{"formula": "InSn", "sg": "P4/mmm", "xc": "HSE06", "density of states within about 0.2 eV of the Fermi level [states/eV per atom]": 0.430}